Simulation summary

Calculations on a free-standing (110) film of 8 cation layers cut from cubic (Fm-3m) ZrO2 (with 3 H2O taken up on each face per 36 Å² cell) with r2SCAN on r2SCAN+rVV10 geometries (remark: not checked against measurements; the film left that phase as it relaxed, and what it became depends on the search; some molecules are loosely bound and turn easily; sensitive to the arrangement of H) yield a magnitude of the vacuum-level offset between the two faces of 0.00 eV.
Calculations on a free-standing (001)-cut slab of Pbca TiO2 (brookite) containing 6 layers of metal atoms (NH3 adsorbed on both surfaces at 1 per 50 Å² each, indexed to lattice parameters 9.2, 5.4 and 5.1 Å) with r2SCAN on r2SCAN+rVV10 geometries (remark: not checked against measurements; sensitive to the arrangement of H) yield a magnitude of the vacuum-level offset between the two faces of 0.00 eV.
Calculations on a freestanding (110) film of cubic-phase CeO2 (fluorite, space group Fm-3m) with a thickness of 8 cation layers (H2O uptake: 1 per 42 Å² per face) with r2SCAN on r2SCAN+rVV10 geometries (remark: not checked against measurements; sensitive to the arrangement of H) yield a magnitude of the vacuum-level offset between the two faces of 0.04 eV.
Calculations on an unsupported 12-cation-layer slab model of the (10-10) surface of α-Al2O3 (corundum, R-3c) (HF adsorbed on both surfaces at 6 per 62 Å² each, indexed to lattice parameters 4.8, 4.8 and 13.0 Å) with PBEsol on r2SCAN+rVV10 geometries (remark: not checked against measurements; sensitive to the arrangement of H) yield a magnitude of the vacuum-level offset between the two faces of 0.00 eV.
With r2SCAN on r2SCAN+rVV10 geometries, we obtain for free-standing GeO2 in the rutile structure (P42/mnm, (110) slab, thickness = 4 cation layers) (2×1 lateral supercell (A = 36 Å²), top and bottom surfaces each carrying 4 H2O) (remark: not checked against measurements; some molecules are loosely bound and turn easily; sensitive to the arrangement of H) a magnitude of the vacuum-level offset between the two faces of 0.01 eV.
Calculations on an isolated slab with 6 metal-atom layers built from bulk P42/nmc HfO2 in the (001) orientation (HF adsorbed on both surfaces at 2 per 25 Å² each, indexed to lattice parameters 3.6, 3.6 and 5.2 Å) with r2SCAN+rVV10 (remark: not checked against measurements; it may have no barrier to the lower form; sensitive to the arrangement of H; only metastable) yield a magnitude of the vacuum-level offset between the two faces of 0.02 eV and an ionization energy shift with respect to the bare film (referenced to the bulk band edge, average of both faces) of -0.40 eV.
Calculations on a free-standing (110) slab of polar orthorhombic (Pca21) Hf0.5Zr0.5O2 with 8 cation layers (polarization along c, alternating Hf and Zr planes, 3 O replaced by NH per 37 Å² cell on each surface) with r2SCAN+rVV10 (remark: not checked against measurements; sensitive to the arrangement of H) yield a magnitude of the vacuum-level offset between the two faces of 0.00 eV and an ionization energy shift with respect to the bare film (referenced to the bulk band edge, average of both faces) of 0.01 eV.
Calculations on a β-Ga2O3(010) slab in vacuum (10 cation layers, bulk space group C2/m) (H2O adsorbed on both surfaces at 2 per 69 Å² each, indexed to lattice parameters 12.2, 3.0 and 5.8 Å) with r2SCAN+rVV10 (remark: not checked against measurements; sensitive to the arrangement of H) yield a magnitude of the vacuum-level offset between the two faces of 0.00 eV.